Simulation summary

Au_W substitutional defect in amorphous W39Si23N38, average over sites by r2SCAN (remark: not checked against measurements; a learned potential made the glass; only 1 site gave a value; sites were chosen for an easy hop of the host's atom) → defect-pair binding energy with a neighbouring V_W (positive: attractive, negative: repulsive) 1.37 eV, Q − Q_self for the vacancy hop, with W as the self-diffusing atom (barrier difference less binding) -1.64 eV
Ta_W substitutional defect in amorphous W39Si23N38, average over sites by PBEsol on r2SCAN geometries (remark: not checked against measurements; a learned potential made the glass; sites were chosen for an easy hop of the host's atom) → defect-pair binding energy with a neighbouring V_W (positive: attractive, negative: repulsive) -0.17 eV, vacancy-mediated migration barrier into an adjacent W vacancy 1.38 eV, Q − Q_self for the vacancy hop, with W as the self-diffusing atom (barrier difference less binding) 0.11 eV
Hf on W's site in amorphous WSi2, mean over sites by RPBE on r2SCAN geometries (remark: not checked against measurements; a learned potential made the glass; only 2 sites gave a value; sites were chosen for an easy hop of the host's atom) → defect-pair binding energy with a neighbouring V_W (positive: attractive, negative: repulsive) -0.12 eV
Zr_W substitutional defect in amorphous Ni55W45, average over sites by PBEsol on r2SCAN geometries (remark: not checked against measurements; a learned potential made the glass; only 1 site gave a value; sites were chosen for an easy hop of the host's atom) → defect-pair binding energy with a neighbouring V_W (positive: attractive, negative: repulsive) 0.35 eV